HSE06 predicts that a (110)-oriented CsCl-type NpTe surface (10.4 Å thick film) (remark: doubtful: this k-mesh is coarse for a metal) has a workfunction of 3.12 eV.